Computed values

| Crystal | System | Functional | Remark | C_Q(¹¹⁵In) [MHz] | EFG tensor asymmetry |
|---|---|---|---|---|---|
| a-InGaZnO4 (cooling rate 3 K/ps) | In atom (bonded to 5 O; 3.70 Å from the defect) at interstitial H (charge -1; as a hydroxyl; nearest metals Ga at 2.4 Å, In at 2.5 Å, Zn at 2.6 Å, In at 2.6 Å and Ga at 3.5 Å) | r²SCAN | such values missed their lab check, which had only other elements; a learned potential made the glass; metals trap two of the electrons, and in HSE06 such forms are almost never as stable as charge +1; includes a lasting rearrangement of the glass | -216 | 0.57 |